Calculated properties

chalcopyrite CuAlSe2 (I-42d) was studied in DFT (r2SCAN), where its magnetic moment per atom equals 0.00 μB/atom.